formula  symmetry  functional  formation energy [eV/atom]
LiLaHfTiO6  F-43m  GGA-PBEsol  -3.16
RuCoNiGe6  P3m1  SevenNet-0 (machine-learned potential)  -0.20